DFT results

* KLa12Sn2MoO24 (R-3): DFT (r2SCAN) mean atomic volume 17 Å^3/atom
* Be4TeSe3 (Pmn21): DFT (r2SCAN) mean atomic volume 19 Å^3/atom